First-principles data

DFT-r2SCAN gives GaAlSc (Cmcm) a λ_ep of 0.368 and an electronic mean free path ℓ at 300 K of 6.621 nm.

DFT-HSE06 predicts that CaSrF4 (P4/mmm) has a calculated minimum direct band gap of 9.053 eV.

DFT-PBEsol predicts that PtCoRuW (Pmmm) has a net magnetization of 0.09 Bohr magnetons per atom.

WC predicts that AgBiF4 (I41/amd) has a CBM effective mass of 1.15 m0.

rev-vdW-DF2 gives In2SnTeO8 (Cmmm) a hole effective mass m_h* harmonically averaged over directions of 1.551 m0.

vdW-DF3-opt1 gives L12 Pt3In (Pm-3m) (+3.6% uniaxial strain along [001]) a lowest Γ-point phonon frequency excluding acoustic modes (imaginary reported as negative) of 89.18 cm^-1.

PET-OMAD-S (machine-learned potential) predicts that Cd2MgHg2ZnS6 (Cm) (-3% biaxial strain in the (001) plane) has a mean atomic volume of 22.9 A^3/atom.

MS-B86bl predicts that GdScO2 (R-3m) (on the lattice of LuScO2) has a net magnetization of 1.75 Bohr magnetons per atom.

DFT-HSE06 gives SrLiN (I4mm) a calculated minimum direct band gap of 2.020 eV.

DFT-PBEsol gives KLaTi2O6 (P4/mmm) (remark: without LO-TO splitting) a highest phonon wavenumber at q = 0 (without LO–TO splitting) of 739 cm^-1.

PBE0-1/3+SOC predicts that Al3PSb2 (Imm2) has a calculated band gap E_g of 2.50 eV.

r²SCAN+rVV10 gives Pb2GeSiTe8 (C2/m) a mean atomic volume of 34.0 A^3/atom.

r²SCAN+D3(BJ) predicts that Ti2ZrSe6 (P-3m1) has an electronic density of states near the Fermi level (within about 0.2 eV) of 0.153 states/eV per atom.

DFT (LDA) gives ZrCu2Si2 (I4/mmm) an electronic density of states near the Fermi level (within about 0.2 eV) of 0.261 states/eV per atom.

RS-DDH predicts that ScS2 (C2/m) has a calculated band gap E_g of 2.31 eV.

DFT-PBEsol gives PdRh2Mg6 (P-3m1) a mean atomic volume of 16.6 A^3/atom.

PBEsol+DMFT gives Ti2Hf2O (P-3m1) a long-time d-shell moment in the paramagnet (maximum over sites) of 0.202 Bohr magnetons, a largest instantaneous d-shell moment m_inst of 1.666 Bohr magnetons and a quasiparticle mass enhancement 1/Z of 1.206.

DFT-HSE06 predicts that AgY2Cd (P4/mmm) has an electronic density of states near the Fermi level (within about 0.2 eV) of 0.601 states/eV per atom and an average Fermi velocity of 5.093 10⁵ m/s.

DFT-HSE06 gives Li2GeSe3 (Imm2) a calculated band gap E_g of 1.53 eV.

DFT-HSE06 gives NbHfSc2Ge2 (P-4m2) (on the lattice of Sc2TiNbGe2) a calculated band gap E_g of 0.00 eV.

DFT-PBEsol gives BeCdSe2 (Cm) an incompressibility of 63 GPa.

DFT-PBEsol predicts that Ga3NiHf2 (R-3m) (remark: without LO-TO splitting) has a highest phonon wavenumber at q = 0 (without LO–TO splitting) of 309 cm^-1.

PET-MAD-S 1.6 (machine-learned potential) predicts that CuSiP2 (I-42d) has a lowest Γ-point phonon frequency excluding acoustic modes (imaginary reported as negative) of 114.7 cm^-1.

rev-vdW-DF2 gives GaPSiS (P3m1) a lowest Γ-point phonon frequency excluding acoustic modes (imaginary reported as negative) of 86.45 cm^-1.